Calculated properties

Compound  Space group  System  Functional  Remark  HOMO–LUMO gap at the maximum r2SCAN stress (zero if the dopant introduces carriers) [eV]
Si  Fd-3m  ordered alloy with Al on 1 of 16 Si sites, neutral Si15Al cell of symmetry F-43m, in shear on (111) along [11-2], other stresses relaxed  r²SCAN  on a coarse k-mesh that may miss the band edges  0.00